Simulation summary

Calculations on trigonal In2Ga2P3As in P3m1, #156 with r2SCAN meta-GGA yield a volume of 23.6 Å³/atom.

With rVV10, we obtain for substitutional Na on the Sb site (5-fold site) in monoclinic Sb2AsS2 in C2/m, #12 (1 in every 12 substituted) a substitution energy of -0.59 eV.

Calculations on a neutral Pd vacancy (site 3 of 5) in tetragonal ZrTi3Pd12 in P4/mmm, #123 (32-atom cell, chemical potentials of the pure elements) with r²SCAN+SOC (remark: doubtful: it includes the strain energy of another functional's geometry) yield a defect formation energy of 2.28 eV.

Calculations on AgZn2GaTe4 in Pm with GGA-PBEsol yield a volume of 29.1 Å³/atom.

Calculations on a (110)-oriented orthorhombic Sn2OFBr surface in Cmme, #67 (7.7 Å thin film) with HSE06 hybrid DFT yield a theoretical smallest direct gap of 2.617 eV.

Calculations on substitutional Li on the Ga site (site 2 of 3) in orthorhombic Ca2Zn3Ga4Si in C222, #21 (1 in every 12 substituted) with r2SCAN meta-GGA yield a density of states within about 0.4 eV of the Fermi level of 0.267 states/eV per atom.

With r2SCAN meta-GGA, we obtain for substitutional S on the Br site in cubic K2OsBr6 (with 16.7% sulfur) (remark: doubtful: a missing or small moment may come from starting with too little spin, or none) a spin polarisation near the Fermi level of 54.87 %, a net spin moment of the cell of 1.012 μB and a largest spin moment on one atom of 0.531 μB.

With OFR2, we obtain for Hf3ZrO in Pm-3m a density of states within about 0.4 eV of the Fermi level of 0.737 states/eV per atom.